FeGe2 (P42/mnm)
functional: PBEsol
Voigt–Reuss–Hill shear modulus: 63.80 GPa
Young's modulus E in the Hill approximation: 164.6 GPa
total-energy difference E − E_I4/mcm: 52.41 meV atom⁻¹
Poisson's ratio νH in the Hill approximation: 0.290

CdS (R3m), at p = 3 GPa
functional: r2SCAN
effective mass of electrons: 0.16 m_0
measured: CdS (wurtzite, P63mc) at ambient pressure: electron mass = 0.205 m_e (single crystal, exciton magneto-absorption)

Cd2Mg2SSe3 (P3m1)
functional: PBEsol
ρ_calc: 4.283 g cm⁻³
mean NN distance: 2.547 angstrom
cell parameter a: 4.219 angstrom
length of lattice vector c: 13.64 angstrom
⟨dNN⟩ (Mg site, 4-fold coordination): 2.554 angstrom

La2Rh4FeAs3 (P-4m2)
functional: MACE-MPA-0 (machine-learned potential)
lowest zone-center optical phonon frequency (negative if imaginary): 63.70 cm⁻¹